Calculated properties

| crystal | symmetry | system | functional | result |
|---|---|---|---|---|
| Ti2IrPdSi4 | Pm | uniaxial strain ∥ [010]: +1.5% | r2SCAN meta-GGA | DOS near E_F (about ±0.2 eV) 0.470 states/eV per atom; E_strained − E_unstrained 1.091 meV atom⁻¹; uniaxial tensile stress (negative in compression) 1.718 GPa |
| TiGe2O6 | C222 | - | DFT (PBEsol) | V/N 17.7 Å³/atom |
| WNbMo2 | Fm-3m | - | r2SCAN meta-GGA | bulk modulus 260 GPa |
| Hf3Ta5Si8 | Pm | - | DFT (PBE) | formation energy -0.54 eV per atom |